Simulation summary

clean (0001) facet of Ru, reaction RuO4 → RuO3* + O* at a full inhibitor layer of hexafluoroacetylacetone (enol) (bound by Hhfac → C5HO2F6* + ½ H2; 2.5 per nm²), 1.57 nm² slab cell, gas phase at 10 Pa by transition-state theory on rev-vdW-DF2//r2SCAN+rVV10 (remark: not checked against measurements; from a constrained structure, not a true saddle; its electronic state is in doubt; other bonds change too; the rate leaves out the wait in a deeper state, so may be far too fast; the top may be a constrained point on the way into the layer; with estimated vibrations) => log10 of the backward rate constant (s⁻¹) at 250 °C -26.0
clean TiN(100), reaction Mo(MeCp)(CO)2(NO) → O* + C8H7MoNO2* (Mo(MeCp)(CO)2(NO) = dicarbonyl(methylcyclopentadienyl)(nitrosyl)molybdenum) at a full inhibitor layer of acetylacetone (enol) (bound by Hacac → C5H7O2* + ½ H2; 3.4 per nm²), 1.78 nm² slab cell, gas phase at 10 Pa by transition-state theory on r2SCAN+rVV10 (remark: not checked against measurements; a product has no bond to the surface, and might desorb; its electronic state is in doubt; with estimated vibrations) => log10 of the backward rate constant (s⁻¹) at 250 °C -10.7
clean (110) facet of W, reaction MoCl5 → MoCl4* + Cl* at a full inhibitor layer of 3-hexyne (bound by hexyne → C6H9* + ½ H2; 3.4 per nm²), 1.48 nm² slab cell, gas phase at 10 Pa by transition-state theory on r2SCAN+rVV10 (remark: not checked against measurements; each molecule is taken to wait as the bound ion; from a constrained structure, not a true saddle; the inhibitors move aside, over an unknown barrier; the top may be a constrained point on the way into the layer; with estimated vibrations) => log10 of the backward rate constant (s⁻¹) at 400 °C 10.2
non-crystalline HfO2 with 6.7 surface OH groups per square nanometer, reaction O-H* + Hf(OtBu)4 → O-Hf(OtBu)3* + tBuOH (Hf(OtBu)4 = tetrakis(tert-butoxo)hafnium) at a full inhibitor layer of acetylacetone (enol) (bound by Hacac + OH* → C5H7O2* + H2O; 3.3 per nm²), less one molecule per cell,, 1.19 nm² slab cell, gas phase at 10 Pa by transition-state theory on rev-vdW-DF2//r2SCAN+rVV10 (remark: not checked against measurements; a surface atom is drawn up, over an unknown barrier; an unconfirmed saddle; one patch of a glass that a learned potential made; with estimated vibrations) => log10 of the backward rate constant (s⁻¹) at 250 °C 10.3, log10 of the reactive sticking coefficient at 250 °C -23.8
clean (110) facet of Mo, reaction C3H7Si* → C3H7* + Si* at a full inhibitor layer of trichloro(propyl)silane (bound by Si(nPr)Cl3 → SiC3H7* + 3 Cl*; 2.0 per nm²), 1.54 nm² of surface per supercell by transition-state theory on r2SCAN+rVV10 (remark: this method missed its lab check on layers' densities and losses; other bonds change too; the products may lie far above their lowest places) => log10 of the backward rate constant (s⁻¹) at 250 °C 8.6